Calculations on the band of the Si-N stretch of NH2 bonded to Si (mixed with the motion of the slab's own bonds; 3 modes per cell) on β-Si3N4(10-10) with 4.5 NH2/nm² and 4.5 NH/nm² (1.3 nm² cell) with HSE06-D3(BJ) yield a mean length of the stretching bonds of 1.727 Å.

Calculations on a substrate-free HfO2 film 6 cation layers thick, cut parallel to the (010) plane of the monoclinic P21/c crystal (with 4 H2O taken up on each face per 26 Å² cell) with one-shot HSE06 on r²SCAN+rVV10 orbitals and geometries (remark: not checked against measurements; some molecules are loosely bound and turn easily; sensitive to the arrangement of H; the k-mesh can miss a band edge) yield an electron affinity (from the bulk band edge, mean of both faces) of 0.60 eV.